Simulation summary

* ZrSi2 (space group No. 63), interstitial phosphorus diffusion, host Si pushed off its site and replaced by P in the relaxed initial state: PBEsol on rescaled r²SCAN geometries (remark: not checked against measurements; a lower path may have been missed) classical (010) in-plane migration barrier (no ZPE) 1.07 eV, diffusion barrier in the (010) plane with r2SCAN zero-point correction 1.05 eV